Computed values

underdense amorphous InGaZnO4 of density 4.75 g/cm³, Zn atom (bonded to 4 O; 3.27 Å from the defect) at an O vacancy (charge +2; the missing O was bonded to 1 In and 2 Ga; nearest metals In at 2.5 Å, Ga at 2.6 Å, Ga at 2.8 Å, Zn at 3.3 Å and Zn at 3.3 Å) by r2SCAN (remark: not checked against measurements; a learned potential made the glass; without the cell's charged background, about 0.2 eV higher per unit of positive charge; with the core hole its sign may differ) → initial-state Zn 1s binding-energy shift (relative to its element's mean in the defect-free film) 0.40 eV, initial-state Zn 1s binding-energy shift (relative to the same atom without the defect) 0.32 eV